DFT results

ZnSnBi₂ (I4̄2d) by r2SCAN -> shear modulus 19 GPa, Young's modulus 50 GPa